Calculated properties

Q: What does DFT-PBEsol give for TeSe (P6<sub>3</sub>mc)?
A: The volume is 42.5 Å³ per atom.

Q: What does PET-OMat-S (machine-learned potential) give for Mn<sub>3</sub>Fe<sub>3</sub>GaBi (P-6m2) (-2% [0001] uniaxial strain)?
A: The volume is 13.5 Å³ per atom.